compound; case; theory; remark; energy change of reaction from isolated reactants to adsorbed products [eV]
non-crystalline HfO2 with 6.7 surface OH groups per square nanometer; "reaction Hf(NMe2)4 → HfC8H24N4(H)* (in which the surface's O-H bond parts, with what it took from the surface in brackets; Hf(NMe2)4 = tetrakis(dimethylamido)hafnium) at a full inhibitor layer of (3-aminopropyl)triethoxysilane (bound by APTES + H* → SiC7H18NO2* + C2H6O; 1.7 per nm²), 1.19 nm² cell"; rev-vdW-DF2//r2SCAN+rVV10; "not checked against measurements; one patch of a glass that a learned potential made"; -0.28